First-principles data

r2SCAN on r2SCAN+rVV10 geometries run on Co(0001) (clean surface), C atom (bonded to H and 2 C, and to 2 Co of the surface; one of 2 alike) of intact adsorbed RuCp2, adsorption density 1.19 nm⁻² (remark: partly dissociated, with a bond stretched by over 18%; at best metastable, as a reacted form is lower) finished: net Bader charge of the carbon atom in the ground state = -0.24 e, Bader charge on C in the core-hole state, including the charge of the hole = -1.12 e, increase in the adsorbate's Bader electron population with the core hole (an overestimate of the charge transfer) = 0.88
LAK on r2SCAN geometries run on amorphous gallium-zinc oxide (5:1 Ga:Zn), O atom (bonded to 1 Ga and 2 Zn at 1.81 to 2.13 Å), defect-free quenched configuration #5 (remark: such values missed their lab check; a learned potential made the glass) finished: ¹⁷O C_Q = 4.48 MHz
HSE06 hybrid DFT run on hexagonal BN, aluminum-for-boron substitution, at the measured lattice, charge -1, spin 1/2, about Cs symmetry, nucleus: B with 3 N at 1.49 to 1.50 Å, with the most spin (remark: this charge is never the stable one; in a test radical the isotropic part was over 25% off the all-electron value) finished: ¹¹B Fermi contact term A_iso = 48.7 MHz, ¹¹B anisotropic hyperfine constant b (A∥ = a + 2b) = 20.7 MHz
DFT-LDA run on lanthanum and molybdenum co-doped tetragonal-phase ZrO2 (P42/nmc), at 12.5% and 6.25% of cation sites, respectively, fully relaxed Zr26La4Mo2O64 supercell, one special quasi-random structure (remark: the same calculation in r2SCAN+rVV10 missed its lab check; the tetragonal cell is distorted, and is tetragonal only on average) finished: average low-frequency dielectric constant at constant strain = 34.4, minimum principal value of the static relative permittivity tensor at fixed strain = 28.8, intermediate principal static κ at fixed strain = 34.3, largest principal low-frequency dielectric constant, clamped (fixed strain) = 40.2
r2SCAN on r2SCAN+rVV10 geometries run on a-C:H with 36 at.% H (modeled as C96H54), reaction C=C + HCl → C(Cl)-CH of one molecule with one C=C bond, at one 1.32 Å bond picked as typical, with the attacked C bonded to 3 C, and the double bond's other C to 1 H and 2 C at angles of 117° and 122° to the bond (remark: the same calculation in r2SCAN+rVV10 missed its lab check on reaction energies; the glass is a bond-switching model) finished: reaction energy relative to the gas-phase molecule and the pristine glass (negative = exothermic) = 0.87 eV
r2SCAN ΔSCF on r2SCAN+rVV10 geometries run on hydroxylated (001) face of anatase-phase TiO2 bearing 4.7 terminal OH groups per square nanometer, surface O atom (bonded to 2 Ti, and to Cl of the adsorbate; 0.9 Å below the adsorbate-free surface's top heavy atom) beside intact adsorbed ClF3, adsorption density 0.78 nm⁻² (remark: its lab check passed, but had no case like this; the real surface's full reconstruction is left out; partly dissociated, with a bond stretched by over 18%) finished: O 1s binding energy (referenced to the vacuum level of the adsorbate-free surface, calibrated to one measured line) = 536.96 eV, ΔE_B(O 1s) relative to the substrate line = 1.31 eV, O 1s XPS shift due to initial-state effects, measured from the substrate's own peak = 1.02 eV, O 1s XPS shift due to final-state effects, measured from the substrate's own peak = 0.29 eV
r2SCAN meta-GGA run on non-crystalline In–Ga–Zn oxide with [In]:[Ga]:[Zn] = 3:2:1, In atom (bonded to 7 O; to 6 O without the defect; 1.92 Å from the defect) at an O vacancy with one H 6.8 Å away (charge +1; as H on metal; the missing O was bonded to 2 In, 1 Ga and 1 Zn; the metals nearest to the vacant site are Zn at 1.9 Å, In at 1.9 Å, Ga at 2.3 Å, In at 2.5 Å and In at 3.4 Å) (remark: not checked against measurements; a learned potential made the glass; includes a lasting rearrangement of the glass; without the cell's charged background, about 0.2 eV higher per unit of positive charge; with the core hole its sign may differ) finished: initial-state ΔBE(In 1s) vs. the In mean in the defect-free film = -0.14 eV, ΔE_B(In 1s, initial state) with respect to the same site in the defect-free cell = 0.06 eV
r2SCAN meta-GGA run on amorphous indium-zinc oxide (5:1 In:Zn), O atom (bonded to 4 In; 3.49 Å from the defect) at interstitial H (charge +1; as a hydroxyl; nearest metals Zn at 2.5 Å, Zn at 2.5 Å, In at 2.7 Å, In at 2.7 Å and In at 2.8 Å) (remark: such values missed their lab check; a learned potential made the glass) finished: ¹⁷O C_Q = 2.17 MHz, EFG tensor asymmetry = 0.38
DD-r2SCAN run on wurtzite GaN (P63mc), Sc on Ga's site next to interstitial N, in its lowest form at each charge (remark: not checked against measurements) finished: ε(0/+) − E_v = 1.63 eV, pressure coefficient of the energy separation from the VBM up to the (+1/0) level = -9 meV/GPa, d[E_C − ε(+1/0)]/dP = 47 meV/GPa
binary-encounter-Bethe (BEB) theory on G0W0 levels//ωB97X-D3(BJ) run on gaseous SbMe, name: methylantimony (remark: this method missed its lab check) finished: maximum total EI cross section = 8.67 Å²
PBEsol ΔSCF on r2SCAN+rVV10 geometries run on O-covered Ir(111) (0.25 ML, fcc sites, 2×2), Cl atom (in ClSn; bonded to Sn) of reacted SnCl4 (split into ClSn (on Ir) and 3 × Cl (on Ir)), adsorption density 0.98 nm⁻² (remark: not checked against measurements; other products may be lower) finished: Cl 2p3/2 binding energy shift relative to Cl bonded to Sn in gas-phase SnCl4 (work function of the adsorbate-free surface added) = -2.75 eV
dielectric-dependent range-separated hybrid r2SCAN run on Si on Sn's site in free-standing monolayer SnO (remark: the same atoms are lower as another defect; such values missed their lab check) finished: ε(0/+) − E_v = 2.86 eV, donor ionization energy (0/+) = 2.76 eV, CTL (+1/0) w.r.t. vacuum = -4.20 eV, acceptor ionization energy (−/0) = 4.13 eV, E_c − ε(−/0) = 1.49 eV, CTL (0/-1) w.r.t. vacuum = -2.93 eV
r2SCAN+rVV10 run on free-standing (100) slab of polar orthorhombic (Pca21) ZrO2 with 6 cation layers, clean 1×2 slab, polar direction c, 1 V_O and 2 substitutional Gd on Zr sites per 51 Å² cell, dopants in cation layer 2 (surface = 1) (remark: not checked against measurements; the doped film is only metastable) finished: mean bond-vector displacement upon doping in cation plane 1 from the face nearest the dopants = 0.42 angstrom, mean bond-vector displacement upon doping in cation plane 2 from the face nearest the dopants = 0.35 angstrom, mean bond-vector displacement upon doping in cation plane 3 from the face nearest the dopants = 0.13 angstrom, mean bond-vector displacement upon doping in cation plane 4 from the face nearest the dopants = 0.04 angstrom, mean bond-vector displacement upon doping in cation plane 5 from the face nearest the dopants = 0.02 angstrom, mean bond-vector displacement upon doping in cation plane 6 from the face nearest the dopants = 0.01 angstrom
PBE0-D3(BJ)/SMD//B3LYP-D4 run on aqueous-phase scission of the Si-O linkage by HF2⁻ in the Si(CH3)(OH)2-OSiH3 cluster representing an organosilicate low-κ dielectric, no explicit water beyond the model, etchant concentration 1 mol·L⁻¹, associative mechanism (remark: this method missed its lab check; with so few waters the separated reactants lie too high, so the etchant seems too reactive) finished: relative Gibbs energy of the pre-reactive complex (25 °C, separated reactants as zero) = -6.6 kJ/mol, G(TS1) − G(separated reactants) for Si–F formation at 25 °C = 45.8 kJ/mol, ΔG(INT) vs. separated reactants (adduct, 25 °C) = 34.7 kJ/mol, ΔG_TS2 relative to the free reactants (Si-O breaking, T = 25 °C) = 42.5 kJ/mol, G(product complex) − G(separated reactants) at 25 °C = -1.4 kJ/mol
r2SCAN+rVV10 run on organosilicate glass (SiCOH) with one methyl group to three Si (modelled as Si30C10O55H30), reaction Si-CH3 + H2S → Si-SH + CH4 of one molecule with one Si-CH3 bond, at one 1.84 Å bond picked as typical, with the attacked Si bonded to 3 O and 1 C, and the leaving C to 3 H and 1 Si at angles of 110°, 111° and 111° to the bond, with the molecule beside it, before it reacts (remark: the glass is a bond-switching model) finished: partial charge of the attacked silicon from Bader analysis = 3.16 e, Bader charge on the leaving C atom = -0.79 e, Bader effective charge of the S atom originating from the molecule = 0.08 e, q_Bader(transferred H) = -0.04 e
HSE06 hybrid DFT run on Al1 N1, lithium-for-aluminum substitution adjacent to a gallium-for-aluminum substitution, charge +1, spin 3/2, about Cs symmetry, nucleus: Ga with 4 N at 1.92 to 1.96 Å, part of the defect, 3.8 Å from the atom with the most spin finished: ⁶⁹Ga quadrupolar coupling constant C_Q = 19.2 MHz, asymmetry parameter of the electric-field-gradient (EFG) tensor = 0.09, atomic spin population (Voronoi partitioning) = -0.001 electrons, local s-channel spin population (PAW-sphere projection) = -0.005 electrons, N_p↑ − N_p↓ in the atom's PAW sphere = -0.004 electrons, integrated d spin density inside the atomic PAW sphere = 0.011 electrons
ωB97M-V/SMD//B3LYP-D4 run on Si–Si bond rupture in aqueous medium with HF2⁻ as the etching species (silicon represented by the cluster Si(SiH3)F2–SiH3), no explicit water beyond the model, etchant concentration 1 mol·L⁻¹, associative mechanism (remark: this method missed its lab check; the change with temperature is unreliable; with so few waters the barrier may be far off) finished: Gibbs free energy barrier at 80 °C (largest rise from the reactants or any preceding minimum) = 61.3 kJ/mol, common logarithm of the transition-state theory (TST) rate per bond per second in 1 molar etchant at 80 °C = 3.8
HSE06 on r2SCAN geometries run on amorphous gallium-zinc oxide (1:2 Ga:Zn), O atom (bonded to 1 Ga and 3 Zn; 3.24 Å from the defect) at an O vacancy (charge 0; the missing O was bonded to 2 Ga and 2 Zn; nearest metals Ga at 1.5 Å, Zn at 1.5 Å, Ga at 1.9 Å, Zn at 2.9 Å and Ga at 3.5 Å) (remark: such values missed their lab check; a learned potential made the glass) finished: ¹⁷O C_Q = 2.92 MHz
DD-PBE0 on HSE06 geometries run on hexagonal La2O3 (No. 164), titanium-for-lanthanum substitution, charge +2, spin 1/2, about Cs symmetry, nucleus: O with 5 La at 2.67 to 2.81 Å and 4 O at 2.96 to 2.97 Å, with the most spin finished: ¹⁷O A_iso = -39.0 MHz, electron–nuclear dipolar coupling constant T for ¹⁷O (A∥ = A_iso + 2T) = -125 MHz, ¹⁷O quadrupole coupling constant = -15.8 MHz, atomic spin population (Voronoi partitioning) = 0.881 electrons
ωB97M-V//r2SCAN+rVV10 run on NiF2(110) facet, reaction Ni* + F* + SiI4(g) → NiI* + SiFI3(g) at a top Ni atom (originally bonded to 5 F), 1.20 nm² slab cell (remark: not checked against measurements) finished: reaction energy of the ligand's uptake = -0.99 eV
ωB97M-V//ωB97X-D3(BJ) run on gas-phase abstraction Rh(MeCp)(chd) + NH2 → Rh(cyclo[C(CH2)CHCHCHCH])(chd) + NH3, chd: 1,3-cyclohexadiene finished: quantum tunnelling correction factor at 100 °C from the Eckart model for the highest transition state = 6.8, quantum tunnelling correction factor at 200 °C from the Eckart model for the highest transition state = 3.3, quantum tunnelling correction factor at 300 °C from the Eckart model for the highest transition state = 2.2, quantum tunnelling correction factor at 400 °C from the Eckart model for the highest transition state = 1.8
HSE06 hybrid DFT run on zinc-blende SiGe (F-43m), Ag on Si's site, an ordered alloy, charge 0, spin 1/2, about Cs symmetry, nucleus: Ge with 3 Si at 2.36 to 2.38 Å and 1 Ag at 2.47 Å, 4.09 Å from the atom with the most spin (remark: not the lowest state that a search found; not HSE06's ground state; may be spin-contaminated; sensitive to the k-mesh; rough, as it's sensitive to the k-mesh; the isotropic part lacks core polarization) finished: ⁷³Ge hyperfine principal value A_1 (ordered by increasing magnitude) = -28.0 MHz, intermediate-magnitude principal value of the ⁷³Ge hyperfine tensor = -29.1 MHz, principal component of A(⁷³Ge) with the largest absolute value = -52.9 MHz
HSE06-D3(BJ)//r2SCAN+rVV10 run on clean InAs(110), neutral Al atom on In's site, 1.57 nm² cell (remark: r2SCAN+rVV10 missed its lab check) finished: E_seg(6→surface), negative = favourable = 0.29 eV, subsurface segregation energy from layer 6 to layer 2, negative if favored = -0.03 eV, E_seg (layer 6 → layer 3), negative if favorable = -0.01 eV, segregation energy from layer 6 to layer 4, negative if favorable = -0.01 eV
harmonic transition-state theory on optB88-vdW//rev-vdW-DF2 run on reaction Al(CH3)3* → Al(CH3)2* + CH3* on Al/Sc-terminated Al3Sc(111) precovered with 2.5 Me-amd per nm², 2.03 nm² cell, Me-amd: N,N'-dimethylacetamidinate (remark: the same calculation in rev-vdW-DF2 missed its lab check on clean surfaces' barriers; the layer rearranges into a higher form than its reference, and a lower one may exist; the barrier may be too high, as the path starts above the reactants' lowest state; the surface itself rearranges) finished: decadic logarithm of the forward rate coefficient in s⁻¹ at 200 °C = 4.2, decadic logarithm of the forward rate coefficient in s⁻¹ at 300 °C = 5.5, decadic logarithm of the forward rate coefficient in s⁻¹ at 400 °C = 6.4